Simulation summary

In the lab, CuCN (monoclinic) shows a density of 2.9 g/cm³. HSE06 hybrid DFT gives CuCN (R3m) a calculated Eg (direct) of 4.83 eV, a density of 2.15 g cm⁻³ and a ΔE vs. competing phases of 321 meV atom⁻¹.
r2SCAN meta-GGA gives Cu2GaSiPS3 (Pmn21) a density of 4.03 g cm⁻³, a ΔE vs. competing phases of 58 meV atom⁻¹ and a cohesive energy of 3.95 eV/atom.